Computed values

Compound, Symmetry, Theory, Result
monoclinic TiZrTe4, #10, r2SCAN+rVV10, quadrupole coupling size (Ti) 14.5 MHz; highest NQR line (Ti) 3.12 MHz
tetragonal Zn4AuLa5, #123, r²SCAN, magnetisation 0.001 T; spin polarisation at Fermi level -7 %